compound & method & remark & shortest distance to an Cu atom at the most stable adsorption site [Å] & z_ad − z_top(clean) at the lowest-energy site [Å] & Bader charge at the most stable site [e] & absolute Hirshfeld spin moment of the adatom at its most stable site [μB] \\
\hline
a single Ru adatom on Cu(100) with Ag in a quarter of its top layer & r2SCAN+rVV10 & the adatom is metastable, as it's lower once it enters or rearranges the surface; the added element's arrangement is assumed & 2.40 & 1.43 & 0.01 & 2.32 \\